Crystal, Space group, Method, Remark, Atomic volume [Å^3/atom]
Y₂CrAlO₆, P4/mmm, GGA-PBEsol, not the ground state, 10.3